Calculated properties

Within HSE06@PBE, lead monoselenide (PbSe) [#63] is found to have a calculated minimum direct band gap of 1.260 eV. Experiment gives PbSe (rocksalt, Fm-3m) a smallest direct gap of 0.29 eV (300 K).